Computed values

rutile TiO2 (#136), Ti vacancy defect, charge -1, spin 1/2, about C1 symmetry, nucleus: Ti with 6 O at 1.80 to 2.24 Å, 2.24 Å from the atom with the most spin by PBEsol on HSE06 geometries (remark: this charge is never the stable one; the state is in doubt) -> A_iso(⁴⁷Ti) 0.67 MHz, titanium-47 axial hyperfine parameter b, defined by A∥ = a + 2b -0.43 MHz, ⁴⁷Ti quadrupolar coupling constant -37.6 MHz, Voronoi spin population of the atom 0.001 electrons